Crystal; Case; Method; Remark; Result
Sn-doped, O-deficient polar orthorhombic Pca2_1 HfO2 with Sn on 6.25% of cation sites and uncompensated vacancies on 3.12% of O sites; unstressed, disorder represented by a single Hf30Sn2O62 quasirandom cell; LDA; not checked against measurements; "direction-averaged clamped-strain static permittivity 22.3; orientationally averaged ε∞ 5.38; clamped static relative permittivity along a (long axis) 20.3; static dielectric constant along b at fixed strain 23.9; static dielectric tensor component ε33 at fixed strain, with 3 along the polar axis c 22.6"
tetragonal (P42/nmc) HfO2 co-doped with 6.25 at.% Y and 6.25 at.% Nb (cation basis); unstressed, disorder represented by a single Hf28Y2Nb2O64 quasirandom cell; LDA; "the same calculation in r2SCAN+rVV10 missed its lab check; the cell is held, and may deform if free"; "direction-averaged clamped-strain static permittivity 44.9; lowest principal static κ at fixed strain 21.5; second-largest principal static permittivity at constant strain 48.3; maximum principal static dielectric constant, strain-clamped 64.9"